First-principles data

substitutional Sb at a lattice site 4.6 Å below the stepped Ir(211) surface by r2SCAN+rVV10 on rescaled rev-vdW-DF2 geometries (remark: the same calculation in rev-vdW-DF2 missed its lab check on pure metals) -> substitution energy (Sb taken from gaseous SbH3 minus 3/2 H2, Ir returned to solid Ir) -0.06 eV
gas-phase dissociative electron attachment e⁻ + CpH → C5H5⁻ (SMILES [C]1=CCC=C1) + H, parent molecule: cyclopentadiene by CCSD(T)//ωB97X-D3(BJ) (remark: not checked against measurements) -> thermochemical threshold energy at 0 K 3.78 eV
an isolated pair of neutral Ge and Os atoms, lowest electronic state found, relative to the separate atoms by scalar-relativistic CCSD(T) (remark: not checked against measurements) -> interaction energy (0.9 Å apart) 292.1 eV
single Al atom on free-standing graphene with a six-atom vacancy (one ring removed) whose 6 edge atoms are each terminated by one F by RPBE on r2SCAN+rVV10 geometries (remark: the same calculation in r2SCAN+rVV10 missed its lab check) -> energy relative to the free atom (at the transition state for passing through) 0.03 eV, energy relative to an adatom on the pristine sheet (at the transition state for passing through) 0.68 eV